Calculations on Al4In2N5P (P3m1, no. 156) with PET-MAD-S 1.6 (machine-learned potential) yield an elastic constant C44 of 43.10 GPa, a VRH Poisson's ratio of 0.326, a Vickers hardness HV from an empirical formula of 9.074 GPa, a vL (polycrystal) of 7.179 km/s, a polycrystalline transverse sound velocity of 3.646 km/s and an elastic Debye temperature θD of 511.9 K.

With PBE+D3(BJ), we obtain for BiPSeTe2 (R3m, no. 160) an elastic constant C44 of 36.16 GPa.

With DFT-PBEsol, we obtain for copper aluminum telluride (P3m1, no. 156) (remark: doubtful) an elastic constant C44 of 15.33 GPa, a VRH Poisson's ratio of 0.378, a vL (polycrystal) of 3.746 km/s, a polycrystalline transverse sound velocity of 1.658 km/s and an elastic Debye temperature θD of 185.6 K. Experiment gives CuAlTe2 (chalcopyrite, I-42d) a Debye temperature of 303 K.

With SevenNet-l3i5 (machine-learned potential), we obtain for CoPdOS (R3m, no. 160) an elastic constant C44 of 15.12 GPa, a VRH Poisson's ratio of 0.392, a vL (polycrystal) of 5.269 km/s, a polycrystalline transverse sound velocity of 2.223 km/s and an elastic Debye temperature θD of 316.3 K.

Calculations on AlGaN2 (P3m1) with PET-MAD-S 1.6 (machine-learned potential) yield an elastic constant C44 of 102.7 GPa, a VRH Poisson's ratio of 0.248, a Vickers hardness HV from an empirical formula of 17.80 GPa, a vL (polycrystal) of 8.611 km/s, a polycrystalline transverse sound velocity of 4.982 km/s and an elastic Debye temperature θD of 742.5 K.

Calculations on Al2NP (R3m, no. 160) with vdW-DF-cx yield an elastic constant C44 of 49.87 GPa.

Calculations on scandium orthoaluminate (R3, no. 146) with SevenNet-0 (machine-learned potential) yield an elastic constant C44 of 65.59 GPa, a VRH Poisson's ratio of 0.271, a vL (polycrystal) of 8.719 km/s, a polycrystalline transverse sound velocity of 4.884 km/s and an elastic Debye temperature θD of 736.3 K. In the lab, ScAlO3 (Pnma) shows a longitudinal speed of sound of 9.25 km/s (polycrystal, bulk density 4.15 g/cm3). In the lab, ScAlO3 (perovskite, Pnma) shows a transverse speed of sound of 5.72 km/s (isotropic aggregate value).

With rigid-ion Morse (force field), we obtain for Sr2SnTiO6 (P4/mmm) an elastic constant C44 of 104.0 GPa.